Computed values

Calculations on BO4P [P1] with GGA-PBEsol yield a calculated electronic band gap of 5.48 eV. With r²SCAN, we obtain for ZrWO5 [Pm] (-1% biaxial strain in the (001) plane) a calculated electronic band gap of 1.10 eV. With GGA-PBEsol, we obtain for CoNiSi4 [R-3m] (+2% (10-10) biaxial strain) a calculated electronic band gap of 0.00 eV. Calculations on Y2InN3 [P-3m1] (at 10 GPa) with HSE06+D3(BJ)-ATM yield a calculated electronic band gap of 2.30 eV.